DFT results

[HSE06 hybrid DFT] α-quartz SiO₂ (P3₂21), Ir at an interstitial site (Irᵢ), charge +1, spin 1, about C2 symmetry, nucleus: Ir with 2 O at 2.08 Å, part of the defect and with the most spin (remark: transition-metal guests' couplings missed their lab check; much of the isotropic part may be the PAW potential's error; the PAW potential made test molecules' isotropic parts too large; the orbital term is left out, and may be large; the isotropic part lacks core polarization; in a test radical the isotropic part was over 25% off the all-electron value): isotropic ¹⁹³Ir hyperfine coupling a = 431 MHz